| compound | space group | system | method | remark | result |
|---|---|---|---|---|---|
| LaAg4Zn2 | I4/mmm | on the lattice of LaAg4Al2 | hybrid DFT (HSE06) | - | density of states N(E) averaged over approximately EF ± 0.2 eV 0.406 states/eV per atom |
| PdB | Cmcm | - | CHGNet 0.3.0 (machine-learned potential) | - | average volume per atom 10.7 Å³ per atom |
| CSi3 | P-3m1, No. 164 | - | PET-OMAD-S (machine-learned potential) | - | average volume per atom 14.5 Å³ per atom |
| SnGe4O9 | C2, No. 5 | - | r2SCAN+rVV10 | doubtful | electron effective mass 1.20 mₑ |
| Hf2S | P63/mmc, No. 194 | -1.2% biaxial strain parallel to (10-10) | DFT (r2SCAN) | - | average volume per atom 19.1 Å³ per atom |
| MgAuAl | F-43m | - | optB88-vdW | - | density of states N(E) averaged over approximately EF ± 0.4 eV 0.393 states/eV per atom |
| In2AsN | P4/mmm, No. 123 | - | optB88-vdW | doubtful: the cell and its end members may not have kept one structure | formation energy referenced to the Fm-3m phases of InN and InAs 416.5 meV per atom |
| Mo2SiC | Imm2, No. 44 | - | DFT (PBEsol) | - | speed of sound (shear waves, polycrystal) 4.058 km/s; Debye characteristic temperature from elastic data 593.0 K |